DFT (r2SCAN) predicts that the (101) surface of HfTi2Pt4Sb4 (I-42m) (ending in half a plane of Sb over Pt, from the bulk band edges) has an EA of 3.86 eV. DFT (r2SCAN) gives a (10-11)-oriented Cu4NiY surface (P-6m2) (half a plane of Cu termination above YCu2) a vacuum work function of 3.71 eV. DFT (r2SCAN) predicts that a (10-1)-oriented IrAg2CaF8 surface (P2/m) (2 F termination above F) has a sphere-integrated magnetisation of the outermost iridium atoms of 0.43 μ_B. DFT (r2SCAN) predicts that a (100)-oriented Mg4P6N12Se surface (I-43m) (half a plane of P termination above 2 Mg, from the bulk band edges) has an E_vac − E_VBM of 6.35 eV.